First-principles data

Ga₃FeO₆ (R3, rhombohedral) by PET-OMat-S (machine-learned potential) -> ΔE_mix vs. R-3c Fe₂O₃ and R-3c Ga₂O₃ -5.078 meV/atom